Simulation summary

Compound  Symmetry  System  Method  Remark  Result
triclinic SnInLiTe3Se  #1  -  DFT-HSE06  -  lowest optical-branch frequency at the BZ center (negative for an imaginary mode) 45.21 cm^-1
trigonal TiSn2S2Se4  #164  -  HSE12s  -  computed smallest valence-to-conduction band gap at the same k-point 1.046 eV
NbCu3  I4/mmm  -  DFT-PBEsol  -  K0 188 GPa
monoclinic ThNa2Rb2O4  #12  -  AM05  doubtful  directionally averaged hole effective mass (harmonic mean) 4.614 mₑ
CuSi  Immm  at 7.5 GPa  DFT-HSE06  without LO-TO splitting  ω_max(Γ) 472 cm^-1
monoclinic Zn3V2Nb  #12  constrained to the NbV2Al3 lattice  PET-OMAD-S (machine-learned potential)  -  lowest optical-branch frequency at the BZ center (negative for an imaginary mode) 120.4 cm^-1
triclinic H3BOF4  #2  P = 4.5 GPa  HSE06+D3(BJ)  -  computed smallest valence-to-conduction band gap at the same k-point 10.85 eV
tetragonal Ga3AlRh6Fe2  #107  -  PET-OMat-S (machine-learned potential)  -  GH 73.83 GPa; E_Hill 194.9 GPa; frequency of the highest optical mode at Γ in the computed cell 302.9 cm^-1; enthalpy of mixing ΔH_mix from the P4/mmm end members FeRh3Al2 and FeRh3Ga2 0.658 meV atom⁻¹; polycrystalline Poisson's ratio ν (Hill average) 0.320; longitudinal sound velocity vl (polycrystalline) 5.359 km/s
rhombohedral AgCsBr2  #166  -  DFT (LDA)  -  lowest optical-branch frequency at the BZ center (negative for an imaginary mode) 66.28 cm^-1
orthorhombic Na6Fr2Te3Se  #42  -  PET-MAD-S 1.6 (machine-learned potential)  -  volume per atom 38.0 Å^3/atom
AlB2P2Sb  P3m1  -  HISS  -  elastic stiffness coefficient c13 48.22 GPa; elastic stiffness coefficient c33 291.1 GPa; elastic stiffness coefficient c44 78.00 GPa; polycrystalline Poisson's ratio ν (Hill average) 0.200; HV (empirical estimate) 13.43 GPa; longitudinal sound velocity vl (polycrystalline) 7.790 km/s
trigonal SnSi3  #156  ε_biax = +0.75% in the (0001) plane  GFN1-xTB (tight binding)  -  elastic strain energy 1.105 meV atom⁻¹; mean in-plane normal stress in the tension-positive convention 1.018 GPa